Formula, Symmetry, Theory, Effective mass of electrons [m_e]
Ti₅Sr₄RaO₁₅, "P4/mmm, No. 123", DFT-r2SCAN, 0.73
Ag₄IBrCl₂, "I4̄, No. 82", r2SCAN+rVV10, 0.27
Mn₂O₃F, "Cmcm, No. 63", r2SCAN+U, 0.49
La₃N₂Br₃, "Cmcm, No. 63", r2SCAN+rVV10, 1.20
C₉H₉ClN₄O, "P1̄, No. 2", r2SCAN+rVV10, 4.20
C₈H₁₆Cl₂O₂Pt, "C2/c, No. 15", r2SCAN+rVV10, 15.00
ordered Rb₁.₅Na₀.₅Se, "Ibam, No. 72", r2SCAN+rVV10, 0.30
Ga3PSe3, Pmn21, DFT-r2SCAN, 0.19
Ag₂Rb₃CsP₂, "Pm, No. 6", r2SCAN+rVV10, 0.42
CrCmTeO₆, "P3̄1c, No. 163", r2SCAN+U, 0.57
BiBa₃KO₆, "R3̄c, No. 167", DFT-r2SCAN, 0.60
RhCu₂RbCl₈, "P3̄, No. 147", r2SCAN+rVV10, 5.20
Ba₂P₇I, "P2₁/m, No. 11", r2SCAN+rVV10, 0.93
Fe₂NaCl₆, "C2, No. 5", r2SCAN+U+rVV10, 23.00
KLi3Mn4F12, Im-3, r2SCAN+U, 0.57
C₈H₆F₃N₅O₂, "P1̄, No. 2", r2SCAN+rVV10, 6.30
PtMnI₆, "P3̄1m, No. 162", r2SCAN+U+rVV10, 2.00
Rb2Sn3Cl8, C2/m, r2SCAN+rVV10, 0.88
Al₂CS, "I4̄2d, No. 122", DFT-r2SCAN, 0.33
MnCoNiLi₃O₆, "C2, No. 5", r2SCAN+U, 5.30
NiHgMgF₆, "P3̄1c, No. 163", r2SCAN+U, 0.57
Ag₅SiO₄, "Pnnm, No. 58", DFT-r2SCAN, 0.64
α-CuNa₂P₂O₇, -, DFT-r2SCAN, 8.90
La₂GeMoO₈, "I4̄, No. 82", DFT-r2SCAN, 3.90